Computed values

Within r2SCAN, hydrogen at an interstitial site near the junction of monoclinic-phase HfO2(001) and amorphous SiO2 (amorphous SiO2 layer, 6.3 Å away from interface 1, bonded to 1 oxygen when the charge is +1 and to 1 silicon when it is -1) (remark: one site in one model; shallow levels aren't counted; its depth differs with its charge) is found to have a favoured charge state with the Fermi level at the valence band edge of monoclinic HfO2 of 1 e and a q_stable (EF at CBM of m-HfO2) of -1 e. the reaction Ru(acac)2(CO)2* → Ru(acac)2(CO)* + CO* on Ru(0001) precovered with 1.3 acac per nm² (1.59 nm² cell, acac: acetylacetonate) was studied in harmonic transition-state theory on RPBE//rev-vdW-DF2 (remark: may be too fast, as any rise to the separated fragments isn't counted; the reactant is unbound in this method, so this means little), where its 200 °C forward rate constant, log10(k/s⁻¹) equals 9.6, its 300 °C forward rate constant, log10(k/s⁻¹) equals 10.2 and its 400 °C forward rate constant, log10(k/s⁻¹) equals 10.7. Within transition-state theory on optB88-vdW//r2SCAN+rVV10, the reaction C2H3O2* → C2H3O* + O* at a full inhibitor layer of acetic acid (bound by AcOH → C2H3O2* + H*; 3.2 per nm²) on clean (001) surface of C54-TiSi2 (lateral cell area: 1.57 nm²) (remark: r2SCAN+rVV10 missed its lab check on layers' densities and losses; no saddle was found; the slab has a lower form) is found to have a log10 of the one-way (forward) rate per site in s⁻¹ at 250 °C, with no reverse reaction of 12.3. Within r2SCAN, an O atom (bonded to 3 In and 1 Zn; 3.74 Å from the defect) at an O vacancy (charge 0; the missing O was bonded to 2 In and 3 Zn; nearest metals Zn at 1.7 Å, In at 2.0 Å, Zn at 2.2 Å, Zn at 2.6 Å and In at 2.6 Å) in indium zinc oxide (amorphous, 1 In per 1 Zn) (remark: not checked against measurements; a learned potential made the glass; with the core hole its sign may differ) is found to have an initial-state O 1s core-level binding energy shift relative to the O average in the defect-free film of 0.29 eV and an initial-state O 1s core-level binding energy shift relative to the same atom in the defect-free structure of -0.20 eV. Slip by [100] on (010) in Cu3Ge [Pmmn] (between atomic planes 2.08 Å apart, axes b < c < a) was studied in PBEsol on r2SCAN geometries (remark: not checked against measurements), where its γus (normal and lateral relaxation) equals 415 mJ/m². Cu in place of one Co atom 0.1 Å below the Co/Si-terminated CoSi(100) surface was studied in BEEF-vdW on rescaled rev-vdW-DF2 geometries (remark: the same calculation in rev-vdW-DF2 missed its lab check on pure metals), where its solute segregation energy (zero at the corresponding site 4.3 Å deep, negative where this site is more stable) equals -0.94 eV. The reaction [C4H7O]H* + RuO4 → [C4H7O]ORuO2(OH)* at a full inhibitor layer of butanal (bound by butanal → C4H8O*; 0.9 per nm²) on amorphous Si3N4 with 4.3 NH2 and 4.3 NH per 100 Å² of surface (lateral cell area: 1.16 nm²) was studied in rev-vdW-DF2//r2SCAN+rVV10 (remark: not checked against measurements; its edge-sharing tetrahedra may be unusually reactive; one patch of a glass that a learned potential made; the slab has a lower form), where its transition-state energy relative to the separated reactants equals -0.09 eV, its activation energy from the adsorbed state equals 0.53 eV and its reaction energy with the products still adsorbed, referenced to the separated reactants equals -1.70 eV. P42/nmc-phase Hf0.5Zr0.5O2 with 1.56% O-site vacancies left uncompensated (in-plane lattice fixed to the polar phase's (111) plane at +2% biaxial strain, most stable orientation of this phase, one Hf16Zr16O63 special quasirandom structure) was studied in LDA (remark: not checked against measurements; the tetragonal cell is distorted, and is tetragonal only on average), where its shortest pseudocubic lattice parameter equals 5.049 Å, its intermediate pseudocubic lattice parameter equals 5.051 Å and its maximum pseudocubic lattice parameter equals 5.163 Å. Within PBEsol on HSE06 geometries, the model's only O atom bonded to one H and one Si in the amorphous SiO2 in a stack of SiO2 on Si0.5Ge0.5(001) strained to Si (remark: atoms' shifts narrowly missed their lab check; one small model of the interface; the alloy is an ordered stand-in) is found to have an initial-state O 1s BE shift vs. the mean BE inside a-SiO2 of -0.59 eV. Within r2SCAN ΔSCF, the H_i defect in ZnO (charge +1, atom: O with 1 H at 0.97 Å and 3 Zn at 2.05 Å, 1.0 Å from the defect) (remark: such values missed their lab check; r2SCAN's shift here is over 25% off that measured for like bonds) is found to have a ΔBE(O 1s) vs. defect-free bulk of 2.38 eV, an O 1s initial-state CLS vs. defect-free bulk of 1.69 eV and a final-state contribution to the O 1s core-level shift relative to the perfect crystal of 0.69 eV. Within r2SCAN + Landauer transport, interstitial H at the Σ7 (321)[-111] symmetric tilt grain boundary in CsCl-type NiAl (1.09 solutes per nm² of boundary) (remark: this method missed its lab check on pure metals' clean boundaries; may not be converged) is found to have an added area-specific resistance vs. the undoped boundary of -0.016 fΩ m², a specific resistance (resistance × area) of 0.723 fΩ m², a mean electron reflectance of 43.0 % and a ballistic Landauer conductance per unit area of 0.5945 ×10¹⁵ S/m². Within DD-PBE0 on HSE06 geometries, a vacancy of Hf next to a vacancy of O in monoclinic HfO2 [P21/c] (charge -3, spin 1/2, on the O site with 3 Hf at a mean 2.08 Å, about C1 symmetry, nucleus: O with 3 Hf at 2.05 to 2.11 Å, 2.11 Å from the atom with the most spin) is found to have a ¹⁷O Fermi contact term of -7.78 MHz, a uniaxial hyperfine constant b of the oxygen-17 nucleus (A∥ = a + 2b) of -3.80 MHz, a ¹⁷O NQCC of -1.10 MHz and a Voronoi spin population of the atom of 0.062 electrons. Mn at the Σ11 (113)[1-10] symmetric tilt grain boundary in fcc Cu (replacing Cu, 4.72 solute atoms per nm²) was studied in r2SCAN, where its nearest-neighbour Mn–Cu spacing (minimum) equals 2.53 Å, its Bader charge of the Mn solute equals 0.72 e, its extra boundary-normal displacement of the grains compared with the clean boundary (positive = expansion) equals 0.13 Å and its m_Mn, magnetic moment of the Mn solute equals 3.99 μB. the reaction HCOOH* → HCOO* + H* on Rh(111) was studied in r2SCAN+rVV10//rev-vdW-DF2 (remark: the same calculation in rev-vdW-DF2 missed its lab check; the slab's lower magnetic state isn't used), where its Ea from the adsorbed reactant equals 0.40 eV and its apparent activation barrier, referenced to the gas-phase reactant equals -0.53 eV. The reaction MoCp2H2 → MoH(C5H5)2* + H* (MoCp2H2 = bis(cyclopentadienyl)dihydridomolybdenum) at a full inhibitor layer of (dimethylamino)trimethylsilane (bound by SiMe3(NMe2) → SiC5H14N* + ½ H2; 2.0 per nm²), less one molecule per cell, on pristine W(110) (lateral cell area: 1.48 nm²) was studied in rev-vdW-DF2//r2SCAN+rVV10 (remark: not checked against measurements), where its reaction energy with the products still adsorbed, referenced to the separated reactants equals -3.61 eV. the loss of one Cl atom from adsorbed SiHCl to the Ni/Si-terminated NiSi(111) surface, leaving SiH* and Cl* was studied in RPBE//rev-vdW-DF2, where its Ea from the adsorbed reactant equals 0.48 eV. An O atom (neighbours Ga at 1.90 Å (which has 4 O), In at 2.20 Å (7 O), In at 2.21 Å (6 O), In at 2.57 Å (6 O); 3.27 Å from the defect) at an O vacancy (charge 0; the missing O was bonded to 2 Ga and 1 Zn; nearest metals Ga at 1.4 Å, Zn at 1.4 Å, Ga at 2.1 Å, Zn at 3.5 Å and Zn at 3.6 Å) in a-InGaZnO4 obtained at a quenching rate of 3 K ps⁻¹ (spectrum broadened by 1 eV, photon energies calibrated using the experimental ZnO peak) was studied in r2SCAN with a full core hole (remark: not checked against measurements; a learned potential made the glass), where its O K-edge XANES peak height (absolute cross section, peak 1 of 4) equals 1.14 Mb, its O K-edge absorption cross section at the 2nd of 4 peaks equals 1.02 Mb, its O K-edge absorption cross section at the 3rd of 4 peaks equals 0.95 Mb and its O K-edge XAS peak cross-section (peak 4 of 4) equals 0.34 Mb. Within rev-vdW-DF2, dissociation of adsorbed CH3CH2CH2 into CH3CHCH2* and H* on Al-terminated θ-CuAl2(001) (remark: not checked against measurements) is found to have a ΔEr (each adsorbed species calculated separately) of 0.22 eV. Within PBE0-D3(BJ)//ωB97X-D3(BJ), the gas-phase ion-pair formation e⁻ + InMe2(OCH2CF3) → InMe2⁺ + OCH2CF3⁻ + e⁻ (remark: not checked against measurements) is found to have a 0 K thermochemical limit for the reaction of 6.97 eV. the gas-phase reaction GeH3I → GeH2 + HI was studied in r2SCAN-D4//PBE0-D3(BJ) (remark: not checked against measurements), where its enthalpy of reaction at 298 K equals 239.4 kJ/mol. SrCu2Sn2 [C2/m] (r2SCAN-optimized geometry with lattice parameters b < c < a) was studied in r2SCAN, where its resistivity × mean free path (constant MFP, based on direction-averaged conductivity) equals 15.7 ×10⁻¹⁶ Ω m². The Cl_F defect in rhombohedral AlF3 was studied in DD-RSH-CAM, where its luminescence band width at 300 K for capture of an electron by the defect with charge +1 equals 0.87 eV. Within r2SCAN on r2SCAN+rVV10 geometries, the reaction Si-CH3 + HF → Si-F + CH4 of one molecule with one Si-CH3 bond in amorphous carbon-doped silicon oxide (SiCOH) with a methyl/Si molar ratio of unity (represented by Si22C22O33H66) (one bond chosen for a low TS, 1.86 Å long, coordination 2 O + 2 C at the attacked Si and 3 H + 1 Si at the leaving C, angles to the bond at that C 110°, 111°, 112°) (remark: the same calculation in r2SCAN+rVV10 missed its lab check on reaction energies; the glass is a bond-switching model) is found to have an E(reacted glass) + E(gas-phase by-product) − E(pristine glass) − E(gas-phase reactant) of -1.79 eV. Within HSE06, As on Si's site next to interstitial N in diamond cubic Si [Fd-3m] (charge +1, spin 1/2, about C1 symmetry, nucleus: Si with 4 Si at 2.36 to 2.45 Å, 5.67 Å from the atom with the most spin) (remark: this charge is never the stable one; the isotropic part lacks core polarization) is found to have a ²⁹Si Fermi contact term of -87.8 MHz and an axial component b of the ²⁹Si hyperfine tensor (A∥ = a + 2b) of -7.02 MHz.